transition-state theory on optB88-vdW//r2SCAN+rVV10 (no better than guessing on published processes) predicts that the initial uptake of RuO4 after the inhibitor isopropanol (100 Pa; a full layer wherever it stays) on bare TiN(100) versus amorphous SiO2 with 4.1 OH per nm² (precursor at 10 Pa) (remark: r2SCAN+rVV10 missed its lab check on sticking probabilities; first steps on ideal surfaces, not a film's selectivity; one patch of a glass that a learned potential made; the limits are for a further step that takes 1 s or no time; the slab has a lower form; this approach missed its lab check on selectivity; uptake on SiO2 is rough; uptake on TiN(100) is rough) has a lower bound on log₁₀(r_TiN(100)/r_SiO2) at 150 °C of 10.1, a lower bound on log₁₀(r_TiN(100)/r_SiO2) at 250 °C of 9.0, a lower bound on log₁₀(r_TiN(100)/r_SiO2) at 350 °C of 8.2, an upper limit of lg(R_TiN(100)/R_SiO2) at T = 150 °C of 22.2, an upper limit of lg(R_TiN(100)/R_SiO2) at T = 250 °C of 21.1 and an upper limit of lg(R_TiN(100)/R_SiO2) at T = 350 °C of 20.3.